First-principles data

CuBe3GaO5 (P3m1) by DFT (r2SCAN) -> electronic contribution to the dielectric constant 4.26, lowest zone-centre optical mode frequency 44 cm-1, highest Γ-point phonon frequency including LO–TO splitting 1077 cm-1, mean polar phonon frequency 518 cm-1
MnTiGeO5 (Pnnm) by HSE06, on the structure from r2SCAN+U -> electronic contribution to the dielectric constant 4.10
BiVO3 (P21/c) by HSE06, on the structure from r2SCAN+U -> electronic contribution to the dielectric constant 6.48
Ti3O5 (trititanium pentaoxide) (Cc) by HSE06, on the structure from r2SCAN+U -> electronic contribution to the dielectric constant 6.01
BiO2 (dibismuth tetroxide) (C2/c) by DFT (r2SCAN) -> electronic contribution to the dielectric constant 6.29, frequency of the lowest-lying optical mode 56 cm-1, highest Γ-point phonon frequency including LO–TO splitting 656 cm-1, lowest polar transverse optical phonon frequency ωTO 58 cm-1, width of the negative-permittivity region between 30 and 330 cm⁻¹ 1 cm-1
Na3Mg6Sc(PO4)6 (R-3c) by DFT (r2SCAN) -> electronic contribution to the dielectric constant 2.78, frequency of the lowest-lying optical mode -21 cm-1, highest Γ-point phonon frequency including LO–TO splitting 1147 cm-1
Ba7SrCaSi12O15(CN2)6N8 (P1) by PBE0 -> electronic contribution to the dielectric constant 2.98, lowest zone-centre optical mode frequency 17 cm-1, highest Γ-point phonon frequency including LO–TO splitting 2361 cm-1
monoclinic metaboric acid (HBO2) by DFT (r2SCAN) -> electronic contribution to the dielectric constant 2.35, lowest zone-centre optical mode frequency 77 cm-1, highest Γ-point phonon frequency including LO–TO splitting 3382 cm-1